Calculated properties

crystal	symmetry	system	functional	remark	result
In₃GaAl₂N₆	P3m1	Sc-on-In substitution (site 3 of 3), 1-in-9 replacement	DFT-PBEsol	-	substitutional energy -3.54 eV
TiW4	C2/m	-	AM05	-	N(E) within ~0.2 eV of EF 0.631 states/eV per atom
chalcopyrite CuInTe₂	-	(110) facet, 6.6 Å thick film	PET-OMat-S (machine-learned potential)	-	surface energy σ 0.27 J/m²
ordered Zr₀.₅Ti₀.₅N	P-6m2	(11-20) facet, 7.7 Å thick film	DFT-PBE	-	work function 3.60 eV
Ir	-	(110) facet, 8.2 Å thick film	DFT-PBE	-	mean nearest-neighbour distance 2.624 Å; slab thickness between the outermost nuclei 6.552 Å; minimum atomic pair distance r_min 2.609 Å
w-BN	P63mc	(10-10) surface, 8.8 Å film	PET-MAD-S 1.6 (machine-learned potential)	-	surface energy σ 2.17 J/m²
CoB	Pnma	(001) facet, 5.8 Å thick film	DFT-PBEsol	-	mean nearest-neighbour distance 1.886 Å; slab thickness between the outermost nuclei 4.574 Å; minimum atomic pair distance r_min 1.725 Å
ordered In₀.₂Al₀.₈P₀.₅Sb₀.₁As₀.₄	Cm	-	MACE-MPA-0 (machine-learned potential)	-	bulk elastic modulus 79 GPa
Bi5SbTe9	Cm	-	LAK	-	calculated largest eigenvalue gap in the neighborhood of the Fermi level 0.504 eV; calculated energy of the lowest unoccupied state relative to the highest occupied state 0.504 eV
3R-MoSSe	R3m	ultrathin sheet, 1 layer thick	rev-vdW-DF2	-	formation enthalpy -0.78 eV/atom
Si₅P₆O₂₅	R-3	-	HSE06@PBE	-	calculated largest eigenvalue gap in the neighborhood of the Fermi level 7.595 eV; calculated energy of the lowest unoccupied state relative to the highest occupied state 7.595 eV
Na₂MoO₄	I4₁/amd	F-on-O substitution, 1-in-16 replacement	DFT-PBE	-	total magnetization of the cell 1 μ_B; maximum spin magnetic moment on a single atom 0.834 μ_B
fluorite-type PtIn₂	-	Pd-on-Pt substitution, 1-in-8 replacement	DFT-PBE	doubtful: it includes the strain energy of another functional's geometry	substitutional energy 0.25 eV
ordered W₀.₅Mo₀.₅S₂	Cm	ultrathin sheet, 1 layer thick	r2SCAN+rVV10	doubtful: it includes the strain energy of another functional's geometry	formation enthalpy -0.95 eV/atom
ordered ZrSn₀.₅Si₀.₅O₄	I-4m2	(100) facet, 6.8 Å thick film	HSE06@PBE	-	ionization potential (IP) 8.49 eV
TaNb	Cmmm	(010) surface, 13.9 Å film	PET-MAD-S 1.6 (machine-learned potential)	-	surface energy σ 2.31 J/m²